{"compound": "Ac2NpO6 (actinium neptunium oxide)", "space_group": "Pnnm, orthorhombic", "method": "r2SCAN", "net spin moment [μB per atom]": 0.11}
{"compound": "Mn2Rh3In", "space_group": "Cmmm", "method": "r2SCAN", "enthalpy of formation [eV per atom]": -0.47}
{"compound": "RbYZnBr6 (rubidium yttrium zinc bromide)", "space_group": "P312, trigonal", "method": "r2SCAN+rVV10", "effective hole mass parallel to the ab plane [m_e]": 3.4}
{"compound": "Cr-Pt compound CrPt5", "space_group": "P-62m, hexagonal", "method": "r2SCAN", "bandgap calculated with spin–orbit coupling (SOC) [eV]": 0.00}